Q: What does r2SCAN give for La2W2N5 [P4/mmm]?
A: The reflectance (λ = 450 nm) is 34 %, the reflectance (λ = 550 nm) is 37 %, the reflectance (λ = 633 nm) is 35 % and the reflectance (λ = 650 nm) is 35 %.